According to PBEsol+SOC, CrFeSb4 [P2/m] has a calculated E_g of 0.0 eV.
At the DFT-PBEsol level, the Sr2P(001) surface [Fd-3m, #227] (film thickness 12.5 Å) shows a WF of 2.7 eV.
At the DFT-PBEsol level, neutral antisite In on the Sc sublattice (InSc) in ordered In0.5Sc0.5N [Pmc21, #26] (pure-element reservoirs, 32-atom supercell) shows a formation enthalpy of 3.5 eV.
At the DFT (r2SCAN) level, Pt at the In position (PtIn) (site 1 of 2) in SnInSb [R3m, #160] (1 out of 8) shows a ΔE_sub of -0.2 eV.
At the r²SCAN+rVV10 level, the (110) surface of MgRuCoGe [F-43m] (18.8 Å film) shows a density of electronic states g(E) within roughly 0.2 eV on either side of the Fermi level of 0.588 states/eV per atom.
At the r²SCAN+SOC level, L12 titanium trialuminide [Pm-3m, #221] shows a density of electronic states g(E) within roughly 0.4 eV on either side of the Fermi level of 0.514 states/eV per atom.
According to DFT (r2SCAN), neutral antisite In on the Sc sublattice (InSc) in In3FeSc3Ge2 [P31m, #157] (pure-element reservoirs, 27-atom supercell) has a formation enthalpy of 2.5 eV.
At the hybrid DFT (HSE06) level, HgCdZn2Te4 [I-42m, #121] shows a mass per unit volume of 6.186 g/cm³, a nearest-neighbor distance averaged over all atoms of 2.716 angstrom, a length of lattice vector a of 6.331 angstrom, a unit-cell parameter c of 12.78 angstrom and an average bond length from Te to its 4 closest atoms of 2.752 angstrom.